Simulation summary

[HSE] MgSbF5 (P21/c): E_f = -2.90 eV per atom
[r²SCAN] tetragonal Fe14GaSi (No. 123): E_f = -0.04 eV per atom
[HSE] monoclinic PSb3Sn2Zn2 (No. 5): E_f = -0.14 eV per atom
[r2SCAN+rVV10] Cs2PbO2 (P-1): E_f = -1.43 eV per atom
[HSE06+D3] tetragonal Cu2GaInTe4 (No. 82): E_f = -0.33 eV per atom
[r²SCAN] orthorhombic Pd3ScSn (No. 63): E_f = -0.81 eV per atom
[r²SCAN] Ti13Pb3 (Pmm2): E_f = -0.08 eV per atom
[r²SCAN] trigonal AlFe8Ta3 (No. 156): E_f = -0.11 eV per atom